Relaxed structures from a DFT study of SiHOC(CH3)(CHC(CH3)(O)) adsorbed on Rh(100)

They can include metastable forms and reference structures, such as a clean host or a free molecule. Learned potentials proposed many of the starting structures, and made any amorphous part.

A slab (C5H8O2Rh80Si), relaxed in rev-vdW-DF2 with the first 48 atoms held:
96
Lattice="10.7803 0 0 0 10.7803 0 0 0 25" pbc="T T F"
Rh 0 0 6
Rh 2.695 0 6
Rh 5.39 0 6
Rh 8.085 0 6
Rh 0 2.695 6
Rh 2.695 2.695 6
Rh 5.39 2.695 6
Rh 8.085 2.695 6
Rh 0 5.39 6
Rh 2.695 5.39 6
Rh 5.39 5.39 6
Rh 8.085 5.39 6
Rh 0 8.085 6
Rh 2.695 8.085 6
Rh 5.39 8.085 6
Rh 8.085 8.085 6
Rh 1.347 1.347 7.906
Rh 4.043 1.347 7.906
Rh 6.738 1.347 7.906
Rh 9.433 1.347 7.906
Rh 1.347 4.043 7.906
Rh 4.043 4.043 7.906
Rh 6.738 4.043 7.906
Rh 9.433 4.043 7.906
Rh 1.347 6.738 7.906
Rh 4.043 6.738 7.906
Rh 6.738 6.738 7.906
Rh 9.433 6.738 7.906
Rh 1.347 9.433 7.906
Rh 4.043 9.433 7.906
Rh 6.738 9.433 7.906
Rh 9.433 9.433 7.906
Rh 0 0 9.811
Rh 2.695 0 9.811
Rh 5.39 0 9.811
Rh 8.085 0 9.811
Rh 0 2.695 9.811
Rh 2.695 2.695 9.811
Rh 5.39 2.695 9.811
Rh 8.085 2.695 9.811
Rh 0 5.39 9.811
Rh 2.695 5.39 9.811
Rh 5.39 5.39 9.811
Rh 8.085 5.39 9.811
Rh 0 8.085 9.811
Rh 2.695 8.085 9.811
Rh 5.39 8.085 9.811
Rh 8.085 8.085 9.811
Rh 1.358 1.339 11.748
Rh 6.731 1.356 11.721
Rh 9.434 1.353 11.726
Rh 1.355 4.03 11.717
Rh 4.046 4.048 11.73
Rh 6.736 4.044 11.725
Rh 9.427 4.046 11.732
Rh 1.346 6.736 11.733
Rh 4.028 6.746 11.746
Rh 6.731 6.746 11.729
Rh 9.436 6.747 11.738
Rh 1.35 9.433 11.742
Rh 4.039 9.43 11.743
Rh 6.739 9.431 11.726
Rh 9.438 9.428 11.738
Rh 4.027 1.334 11.75
Rh 5.415 0.009 13.549
Rh 8.069 0.008 13.541
Rh 10.75 0.035 13.546
Rh 2.696 5.373 13.547
Rh 2.697 0.016 13.64
Rh 0.003 2.708 13.55
Rh 2.697 2.719 13.556
Rh 5.393 2.705 13.552
Rh 8.079 2.693 13.554
Rh 0.004 5.374 13.58
Rh 5.39 5.39 13.555
Rh 8.082 5.419 13.594
Rh 2.715 8.074 13.65
Rh 5.405 8.087 13.554
Rh 8.077 8.094 13.567
Rh 10.76 8.119 13.657
Si 9.472 5.978 15.412
C 1.423 7.989 15.601
O 2.476 10.195 15.559
C 0.007 8.35 15.741
C 2.587 8.873 15.672
H 1.627 6.959 15.913
H 0.131 10.528 15.87
H 4.704 8.854 16.093
H 9.281 9.811 16.189
O 9.996 7.331 16.286
C 10.364 9.677 16.317
H 3.873 7.311 16.489
C 3.775 8.404 16.487
H 9.108 5.135 16.601
H 10.591 9.691 17.4
H 3.651 8.757 17.526

A slab (C5H8O2Rh80Si), relaxed in rev-vdW-DF2 with the first 48 atoms held:
96
Lattice="10.7803 0 0 0 10.7803 0 0 0 25" pbc="T T F"
Rh 0 0 6
Rh 2.695 0 6
Rh 5.39 0 6
Rh 8.085 0 6
Rh 0 2.695 6
Rh 2.695 2.695 6
Rh 5.39 2.695 6
Rh 8.085 2.695 6
Rh 0 5.39 6
Rh 2.695 5.39 6
Rh 5.39 5.39 6
Rh 8.085 5.39 6
Rh 0 8.085 6
Rh 2.695 8.085 6
Rh 5.39 8.085 6
Rh 8.085 8.085 6
Rh 1.347 1.347 7.906
Rh 4.043 1.347 7.906
Rh 6.738 1.347 7.906
Rh 9.433 1.347 7.906
Rh 1.347 4.043 7.906
Rh 4.043 4.043 7.906
Rh 6.738 4.043 7.906
Rh 9.433 4.043 7.906
Rh 1.347 6.738 7.906
Rh 4.043 6.738 7.906
Rh 6.738 6.738 7.906
Rh 9.433 6.738 7.906
Rh 1.347 9.433 7.906
Rh 4.043 9.433 7.906
Rh 6.738 9.433 7.906
Rh 9.433 9.433 7.906
Rh 0 0 9.811
Rh 2.695 0 9.811
Rh 5.39 0 9.811
Rh 8.085 0 9.811
Rh 0 2.695 9.811
Rh 2.695 2.695 9.811
Rh 5.39 2.695 9.811
Rh 8.085 2.695 9.811
Rh 0 5.39 9.811
Rh 2.695 5.39 9.811
Rh 5.39 5.39 9.811
Rh 8.085 5.39 9.811
Rh 0 8.085 9.811
Rh 2.695 8.085 9.811
Rh 5.39 8.085 9.811
Rh 8.085 8.085 9.811
Rh 4.05 1.341 11.727
Rh 6.741 1.35 11.723
Rh 9.428 1.349 11.734
Rh 1.345 4.035 11.75
Rh 4.041 4.046 11.736
Rh 6.742 4.044 11.727
Rh 1.351 6.74 11.726
Rh 4.048 6.745 11.722
Rh 6.736 6.734 11.724
Rh 9.418 6.747 11.705
Rh 4.031 9.43 11.739
Rh 6.738 9.428 11.717
Rh 9.446 9.448 11.738
Rh 1.34 1.354 11.751
Rh 9.452 4.024 11.752
Rh 1.344 9.445 11.752
Rh 5.429 2.702 13.548
Rh 8.084 2.698 13.548
Rh 5.384 5.405 13.549
Rh 8.073 5.397 13.547
Rh 5.389 8.082 13.55
Rh 10.774 8.064 13.538
Rh 5.399 10.765 13.537
Rh 8.057 10.775 13.541
Rh 2.702 0.005 13.614
Rh 2.763 2.676 13.632
Rh 2.684 5.383 13.615
Rh 10.755 5.434 13.557
Rh 2.702 8.06 13.558
Rh 8.085 8.082 13.55
Rh 10.753 10.697 13.636
Rh 0.013 2.784 13.718
Si 1.319 4.228 15.227
O 10.772 1.262 15.271
C 2.381 0.795 15.59
C 0.967 0.454 15.675
C 2.87 2.198 15.681
H 4.968 1.622 15.826
H 3.017 0.076 16.131
H 4.632 3.367 16.151
C 4.256 2.34 16.275
O 2.001 3.114 16.311
H 0.615 5.073 16.269
H 10.306 9.829 16.462
H 1.235 9.306 16.607
C 0.552 10.165 16.655
H 4.206 2.133 17.361
H 0.6 10.59 17.674

A slab (C5H8O2Rh80Si), relaxed in rev-vdW-DF2 with the first 48 atoms held:
96
Lattice="10.7803 0 0 0 10.7803 0 0 0 25" pbc="T T F"
Rh 0 0 6
Rh 2.695 0 6
Rh 5.39 0 6
Rh 8.085 0 6
Rh 0 2.695 6
Rh 2.695 2.695 6
Rh 5.39 2.695 6
Rh 8.085 2.695 6
Rh 0 5.39 6
Rh 2.695 5.39 6
Rh 5.39 5.39 6
Rh 8.085 5.39 6
Rh 0 8.085 6
Rh 2.695 8.085 6
Rh 5.39 8.085 6
Rh 8.085 8.085 6
Rh 1.347 1.347 7.906
Rh 4.043 1.347 7.906
Rh 6.738 1.347 7.906
Rh 9.433 1.347 7.906
Rh 1.347 4.043 7.906
Rh 4.043 4.043 7.906
Rh 6.738 4.043 7.906
Rh 9.433 4.043 7.906
Rh 1.347 6.738 7.906
Rh 4.043 6.738 7.906
Rh 6.738 6.738 7.906
Rh 9.433 6.738 7.906
Rh 1.347 9.433 7.906
Rh 4.043 9.433 7.906
Rh 6.738 9.433 7.906
Rh 9.433 9.433 7.906
Rh 0 0 9.811
Rh 2.695 0 9.811
Rh 5.39 0 9.811
Rh 8.085 0 9.811
Rh 0 2.695 9.811
Rh 2.695 2.695 9.811
Rh 5.39 2.695 9.811
Rh 8.085 2.695 9.811
Rh 0 5.39 9.811
Rh 2.695 5.39 9.811
Rh 5.39 5.39 9.811
Rh 8.085 5.39 9.811
Rh 0 8.085 9.811
Rh 2.695 8.085 9.811
Rh 5.39 8.085 9.811
Rh 8.085 8.085 9.811
Rh 4.049 1.35 11.745
Rh 9.435 1.349 11.725
Rh 1.361 1.351 11.735
Rh 1.364 4.035 11.747
Rh 4.038 4.03 11.746
Rh 6.742 4.036 11.732
Rh 9.451 4.035 11.725
Rh 1.34 6.728 11.729
Rh 4.029 6.744 11.715
Rh 9.437 6.741 11.725
Rh 6.744 6.75 11.726
Rh 1.354 9.438 11.73
Rh 4.044 9.426 11.729
Rh 9.425 9.427 11.723
Rh 6.729 1.359 11.75
Rh 6.715 9.457 11.761
Rh 8.136 2.698 13.549
Rh 5.383 5.422 13.55
Rh 2.684 8.059 13.541
Rh 10.759 10.774 13.542
Rh 5.393 0.002 13.618
Rh 0.015 2.693 13.555
Rh 0.001 5.384 13.558
Rh 2.692 5.394 13.554
Rh 8.091 5.384 13.594
Rh 5.38 8.079 13.551
Rh 8.09 8.087 13.558
Rh 10.777 8.081 13.552
Rh 2.621 10.727 13.589
Rh 8.1 10.777 13.55
Rh 2.732 2.647 13.667
Rh 5.497 2.731 13.703
O 3.844 0.382 15.219
C 3.38 1.623 15.538
Si 6.695 5.209 15.453
C 4.314 2.739 15.607
C 5.755 2.662 15.82
H 3.869 3.683 15.941
H 5.993 0.513 16.142
H 1.464 0.885 16.221
H 7.506 1.469 16.172
O 6.326 3.822 16.337
C 6.437 1.469 16.441
C 2.227 1.617 16.521
H 1.76 2.609 16.595
H 6.88 6.158 16.598
H 2.612 1.336 17.519
H 6.367 1.569 17.539

A slab (C5H8O2Rh80Si), relaxed in rev-vdW-DF2 with the first 48 atoms held:
96
Lattice="10.7803 0 0 0 10.7803 0 0 0 25" pbc="T T F"
Rh 0 0 6
Rh 2.695 0 6
Rh 5.39 0 6
Rh 8.085 0 6
Rh 0 2.695 6
Rh 2.695 2.695 6
Rh 5.39 2.695 6
Rh 8.085 2.695 6
Rh 0 5.39 6
Rh 2.695 5.39 6
Rh 5.39 5.39 6
Rh 8.085 5.39 6
Rh 0 8.085 6
Rh 2.695 8.085 6
Rh 5.39 8.085 6
Rh 8.085 8.085 6
Rh 1.347 1.347 7.906
Rh 4.043 1.347 7.906
Rh 6.738 1.347 7.906
Rh 9.433 1.347 7.906
Rh 1.347 4.043 7.906
Rh 4.043 4.043 7.906
Rh 6.738 4.043 7.906
Rh 9.433 4.043 7.906
Rh 1.347 6.738 7.906
Rh 4.043 6.738 7.906
Rh 6.738 6.738 7.906
Rh 9.433 6.738 7.906
Rh 1.347 9.433 7.906
Rh 4.043 9.433 7.906
Rh 6.738 9.433 7.906
Rh 9.433 9.433 7.906
Rh 0 0 9.811
Rh 2.695 0 9.811
Rh 5.39 0 9.811
Rh 8.085 0 9.811
Rh 0 2.695 9.811
Rh 2.695 2.695 9.811
Rh 5.39 2.695 9.811
Rh 8.085 2.695 9.811
Rh 0 5.39 9.811
Rh 2.695 5.39 9.811
Rh 5.39 5.39 9.811
Rh 8.085 5.39 9.811
Rh 0 8.085 9.811
Rh 2.695 8.085 9.811
Rh 5.39 8.085 9.811
Rh 8.085 8.085 9.811
Rh 4.047 1.345 11.739
Rh 9.437 1.345 11.748
Rh 1.349 4.042 11.731
Rh 6.747 4.022 11.745
Rh 4.059 4.053 11.705
Rh 9.423 4.051 11.716
Rh 1.354 6.746 11.721
Rh 4.041 6.741 11.721
Rh 6.732 6.733 11.716
Rh 9.433 6.734 11.716
Rh 4.039 9.427 11.721
Rh 6.746 9.44 11.731
Rh 9.427 9.416 11.708
Rh 1.348 1.345 11.761
Rh 6.757 1.348 11.752
Rh 1.331 9.455 11.761
Rh 0 5.428 13.54
Rh 2.71 5.397 13.542
Rh 5.39 5.385 13.549
Rh 8.079 5.395 13.544
Rh 5.394 8.068 13.549
Rh 8.082 8.054 13.536
Rh 10.776 8.069 13.539
Rh 2.734 2.747 13.598
Rh 5.383 2.708 13.558
Rh 2.696 8.057 13.554
Rh 8.001 10.74 13.612
Rh 5.392 10.764 13.559
Rh 8.101 2.697 13.652
Rh 10.76 2.793 13.664
Rh 0.001 10.729 13.67
Rh 2.736 10.731 13.693
H 4.096 10.553 14.76
Si 1.39 1.367 14.94
O 9.288 10.776 15.285
C 9.032 2.402 15.638
C 8.562 1.031 15.69
C 10.462 2.785 15.758
H 10.056 4.906 16.009
H 8.357 3.104 16.152
O 0.564 1.796 16.343
H 0.981 4.425 16.3
C 10.713 4.12 16.422
H 6.992 10.5 16.386
C 7.428 0.699 16.626
H 6.644 1.466 16.584
H 10.506 4.027 17.504
H 7.829 0.665 17.655

A slab (C5H8O2Rh80Si), relaxed in rev-vdW-DF2 with the first 48 atoms held:
96
Lattice="10.7803 0 0 0 10.7803 0 0 0 25" pbc="T T F"
Rh 0 0 6
Rh 2.695 0 6
Rh 5.39 0 6
Rh 8.085 0 6
Rh 0 2.695 6
Rh 2.695 2.695 6
Rh 5.39 2.695 6
Rh 8.085 2.695 6
Rh 0 5.39 6
Rh 2.695 5.39 6
Rh 5.39 5.39 6
Rh 8.085 5.39 6
Rh 0 8.085 6
Rh 2.695 8.085 6
Rh 5.39 8.085 6
Rh 8.085 8.085 6
Rh 1.347 1.347 7.906
Rh 4.043 1.347 7.906
Rh 6.738 1.347 7.906
Rh 9.433 1.347 7.906
Rh 1.347 4.043 7.906
Rh 4.043 4.043 7.906
Rh 6.738 4.043 7.906
Rh 9.433 4.043 7.906
Rh 1.347 6.738 7.906
Rh 4.043 6.738 7.906
Rh 6.738 6.738 7.906
Rh 9.433 6.738 7.906
Rh 1.347 9.433 7.906
Rh 4.043 9.433 7.906
Rh 6.738 9.433 7.906
Rh 9.433 9.433 7.906
Rh 0 0 9.811
Rh 2.695 0 9.811
Rh 5.39 0 9.811
Rh 8.085 0 9.811
Rh 0 2.695 9.811
Rh 2.695 2.695 9.811
Rh 5.39 2.695 9.811
Rh 8.085 2.695 9.811
Rh 0 5.39 9.811
Rh 2.695 5.39 9.811
Rh 5.39 5.39 9.811
Rh 8.085 5.39 9.811
Rh 0 8.085 9.811
Rh 2.695 8.085 9.811
Rh 5.39 8.085 9.811
Rh 8.085 8.085 9.811
Rh 1.34 1.345 11.75
Rh 4.044 1.351 11.726
Rh 1.351 4.041 11.737
Rh 4.049 4.048 11.722
Rh 6.734 4.031 11.738
Rh 9.426 4.049 11.727
Rh 1.349 6.742 11.727
Rh 4.039 6.736 11.725
Rh 6.733 6.738 11.717
Rh 9.435 6.74 11.723
Rh 4.052 9.418 11.706
Rh 6.753 9.445 11.738
Rh 9.434 9.427 11.735
Rh 6.75 1.343 11.753
Rh 9.439 1.34 11.751
Rh 1.329 9.452 11.752
Rh 0.006 5.428 13.548
Rh 2.709 5.384 13.55
Rh 5.386 5.389 13.55
Rh 8.07 5.399 13.537
Rh 0.003 8.083 13.547
Rh 2.701 8.073 13.547
Rh 8.08 8.056 13.541
Rh 5.369 10.774 13.538
Rh 2.687 2.684 13.616
Rh 5.364 2.702 13.558
Rh 8.089 2.701 13.612
Rh 10.759 2.761 13.633
Rh 5.387 8.085 13.55
Rh 2.738 10.756 13.557
Rh 8.002 10.753 13.638
Rh 0.092 0.012 13.717
Si 1.531 1.32 15.229
O 9.354 10.755 15.268
C 8.868 2.361 15.588
C 8.537 0.942 15.673
C 10.267 2.859 15.681
H 9.674 4.952 15.833
H 8.143 2.989 16.132
H 0.641 4.63 16.158
H 2.376 0.623 16.275
O 0.409 1.995 16.31
C 10.397 4.244 16.28
H 7.155 10.265 16.468
H 6.605 1.186 16.606
C 7.475 0.517 16.656
H 10.192 4.187 17.366
H 7.899 0.576 17.675
